First-principles data

1. a-SiBCN containing 8 at.% H (Si28B24N54C8H10 cell), reaction B-C + CH3OH → B-OCH3 + H-C of one molecule with one B-C bond, FS, typical bond of 1.6 Å, B bonded to 2 N and 1 C, leaving C to 4 B at 108°, 118° and 119° to it: r2SCAN+rVV10 (remark: the glass is a bond-switching model) distance from the attacked B to the leaving C 2.59 Å, distance from the attacked B to the molecule's O 1.39 Å, distance from the molecule's O to the transferred H 2.12 Å, distance from the leaving C to the transferred H 1.07 Å